1. Ga2 Se1 Te2 in I4_1md: PET-OMat-S (machine-learned potential) formation energy -0.38 eV per atom
2. Au1 K1 S1 in Cmcm: hybrid DFT (HSE06) (remark: doubtful: it relaxed to a cell whose proportions differ from the given one's by over 8%) formation energy -0.82 eV per atom